Computed values

Within r²SCAN, the (11-20) CoNiCu6 surface (P3m1, No. 156) (slab thickness = 3.7 Å) is found to have a WF of 4.5 eV.

the (110) RuPt5Pd4 surface (P4/mmm, No. 123) (slab thickness = 3.9 Å) was studied in r²SCAN, where its WF equals 5.4 eV.

Within N12, the (10-10) Ni3Au2CuSn6 surface (P-31m, No. 162) (slab thickness = 18.3 Å) is found to have a WF of 4.2 eV.

the (100) Tl6SePo2 surface (C2/m, No. 12) (slab thickness = 8.9 Å) was studied in HSE12s (remark: doubtful: this k-mesh is coarse for a metal), where its WF equals 4.1 eV.